[r2SCAN+rVV10//rev-vdW-DF2] C2H4* dissociation to 2 CH2* on the Si termination of NbSi2(10-12) (remark: the same calculation in rev-vdW-DF2 missed its lab check): forward activation barrier from the adsorbed reactant = 1.02 eV, apparent activation energy relative to the gas-phase reactant = -0.34 eV
[r²SCAN] amorphous In-Ga-Zn-O (In:Ga:Zn = 1:2:1), O atom (bonded to 1 In and 2 Ga; 3.47 Å from the defect) at an O vacancy (charge 0; the missing O was bonded to 1 In, 2 Ga and 1 Zn; nearest metals Ga at 1.6 Å, In at 1.7 Å, Ga at 2.1 Å, Zn at 2.5 Å and Zn at 3.6 Å) (remark: such values missed their lab check; a learned potential made the glass): oxygen-17 quadrupolar coupling C_Q = 6.57 MHz, η (EFG) = 0.21
[optB86b-vdW] a 4-layer stack of MoS2 in AbA BaB AcA CaC stacking, sites lettered from the bottom, anions in capitals (remark: not checked against measurements): interlayer spacing between layers 1 and 2 from the bottom (nearest atomic planes) = 3.060 Å, interlayer spacing between layers 2 and 3 from the bottom (nearest atomic planes) = 3.038 Å, interlayer spacing between layers 3 and 4 from the bottom (nearest atomic planes) = 3.059 Å
[CCSD(T)//ωB97X-D3(BJ)] production of SiH3⁻ plus SiH3SiH by dissociative attachment of a free electron to vapor-phase SiH(SiH3)2 (remark: not checked against measurements): minimum energy thermochemically required for the reaction at 0 K = 1.16 eV